ordered Sc0.5Al0.5N (No. 166) was studied in HSEsol (remark: doubtful: it includes the strain energy of another functional's geometry), where its energy relative to the P4/mmm order equals -108.7 meV/atom.
ordered Mg0.5Cd0.25Zn0.25O (No. 8) was studied in PBE+D3 (remark: doubtful: it includes the strain energy of another functional's geometry), where its energy relative to the P4/mmm order equals -35.01 meV/atom.
ordered MgS0.25Se0.25Te0.5 (No. 99) was studied in PET-OMAD-S (machine-learned potential), where its energy relative to the P4/mmm order equals -32.59 meV/atom.
Within r2SCAN+rVV10+SOC, PbSn3SeS3 (No. 74) (remark: doubtful: it includes the strain energy of another functional's geometry) is found to have an energy relative to the P4/mmm order of -5.067 meV/atom.